DFT results

TiAgAu [No. 107], using the TiPtAu cell parameters; LDA; density of electronic states g(E) within roughly 0.2 eV on either side of the Fermi level 0.761 states/eV per atom; Fermi velocity averaged over the Fermi surface 1.526 10⁵ m/s; highest spin moment of any atom 0.002 Bohr magnetons
CoAg7 [No. 69]; BEEF-vdW; E_f 0.2 eV/atom
Pb2MgSnTe4 [R-3m]; HSE06; calculated minimum vertical band gap 0.923 eV; direction-averaged hole mass mh (harmonic mean) 0.136 m_0
half-Heusler TiPdSn; vdW-DF-C09; calculated bandgap energy 0.5 eV